First-principles data

zinc-blende InP [F-43m], Mg on In's site next to P on In's site, charge 0, spin 1/2, about C1 symmetry by PBEsol on HSE06 geometries => integrated spin density summed over all In sites 0.17 electrons, integrated spin density summed over all Mg sites 0.00 electrons, integrated spin density summed over all P sites 0.82 electrons
interstitial H near the Si(001)/HfSiO4 interface, 7.9 Å into the Si from interface 2, the lower (001) face of Si against HfSiO4, bonded to 2 Si at charge +1, bonded to 1 Si at charge -1 by HSE06 (remark: one site in one model) => total spin magnetic moment (q = +1) 0.00 μ_B, shortest bond length of the H atom, to Si, charge state +1 1.588 Å, IAO partial charge on H (charge state +1) -0.14 e
an extra Rh atom in amorphous TeO2, charge 0, mean over cells by r2SCAN (remark: a learned potential made the glass) => Bader charge on the rhodium (Rh) atom before migration 0.56 e, total magnetisation at the starting point of the migration path 1 μ_B, nearest-neighbor distance of Rh in the initial state of migration 2.07 Å, distortion energy of the amorphous matrix in the initial state of migration 3.04 eV
amorphous InGaZnO4 with 6.9 OH per nm², band of the Ga-O stretch of O bonded to Ga, In and Zn (mixed with the Zn-O stretch of O bonded to two Ga and two Zn; one mode per cell) at the reacting site before the step O-H* + O-ZnEt* → (O)2Zn* + C2H6 (earlier: ZnEt2 binds at O-H and loses Et as C2H6), 1.2 nm² cell by r2SCAN+rVV10 (remark: not checked against measurements; one small patch, and a learned potential made the glass; less sure, as it couples to atoms that were held) => IR band intensity per simulation cell (electric field along the surface normal) 16 km/mol